Computed values

1. a-SiO2 with a surface OH coverage of 4.1 per nm², reaction O-H* + Ru(tmm)(CO)3 → O-Ru(CO)3(tmm·H)* (Ru(tmm)(CO)3 = tricarbonyl(trimethylenemethane)ruthenium) at a full inhibitor layer of butyltrihydroxysilane (bound by Si(nBu)(OH)3 + H* → SiC4H11O2* + H2O; 2.8 per nm²), at a gas pressure of 10 Pa, in a 1.45 nm² simulation cell: transition-state theory on rev-vdW-DF2//r2SCAN+rVV10 (remark: not checked against measurements; from a constrained structure, not a true saddle; one patch of a glass that a learned potential made; the product can fall back, so it assumes a further step that takes 1 s; the slab has a lower form; the true top may be higher; with estimated vibrations) log10 of the net rate per site in s⁻¹, ignoring competing reactions (150 °C) -15.6, log10 of the net rate per site in s⁻¹, ignoring competing reactions (250 °C) -15.4, log10 of the net rate per site in s⁻¹, ignoring competing reactions (350 °C) -15.2
2. bare (0001) face of ruthenium, reaction Ru(tmm)(CO)3 → Ru(tmm)(CO)2* + CO* (Ru(tmm)(CO)3 = tricarbonyl(trimethylenemethane)ruthenium) at a full inhibitor layer of trichloro(propyl)silane (bound by Si(nPr)Cl3 → SiC3H7Cl* + 2 Cl*; 1.3 per nm²), less one molecule per cell,, at a gas pressure of 10 Pa, in a 1.57 nm² simulation cell: transition-state theory on optB88-vdW//r2SCAN+rVV10 (remark: not checked against measurements; the inhibitors move aside, over an unknown barrier; the product can fall back, so it assumes a further step that takes 1 s; with estimated vibrations) log10 of the net rate per site in s⁻¹, ignoring competing reactions (150 °C) 3.6, log10 of the net rate per site in s⁻¹, ignoring competing reactions (250 °C) 3.0, log10 of the net rate per site in s⁻¹, ignoring competing reactions (350 °C) 2.5
3. NH2/NH-terminated amorphous Si3N4 (4.3 NH2/nm², 4.3 NH/nm²), reaction N-H* + AlH3(NMe3) → N-AlH2(NMe3)* + H2 (AlH3(NMe3) = trihydrido(trimethylamine)aluminium), at a gas pressure of 10 Pa, in a 1.16 nm² simulation cell: transition-state theory on r2SCAN+rVV10 (remark: this method missed its lab check on sticking probabilities; its edge-sharing tetrahedra may be unusually reactive; one patch of a glass that a learned potential made; the slab has a lower form; with estimated vibrations) log10 of the net rate per site in s⁻¹, ignoring competing reactions (150 °C) -0.7, log10 of the net rate per site in s⁻¹, ignoring competing reactions (250 °C) -0.5, log10 of the net rate per site in s⁻¹, ignoring competing reactions (350 °C) -0.3, log10 of the net rate per site in s⁻¹, ignoring competing reactions (450 °C) -0.2
4. a-Al2O3 with a surface OH coverage of 7.2 per nm², reaction O-H* + MoCl5 → O-MoCl4* + HCl at a full inhibitor layer of 1-octanethiol (bound by OctSH + OH* → C8H17S* + H2O; 4.5 per nm²), less one molecule per cell,, at a gas pressure of 10 Pa, in a 1.11 nm² simulation cell: transition-state theory on HSE06-D3(BJ)//r2SCAN+rVV10 (remark: not checked against measurements; no saddle was found; one patch of a glass that a learned potential made; the products lie above the transition state; the slab has a lower form; with estimated vibrations) log10 of the net rate per site in s⁻¹, ignoring competing reactions (250 °C) -1.9, log10 of the net rate per site in s⁻¹, ignoring competing reactions (400 °C) -1.1, log10 of the net rate per site in s⁻¹, ignoring competing reactions (550 °C) -0.6